Calculated properties

| Compound | Case | Functional | Remark | Impurity segregation energy at its preferred segregation site, relative to its preferred site in bulk ruthenium (negative if bound) [eV] |
|---|---|---|---|---|
| N solute at the hcp Ru (21-31) twin boundary | segregant areal density 1.07 nm^-2 | DFT-PBEsol | the same calculation in r2SCAN missed its lab check | -1.74 |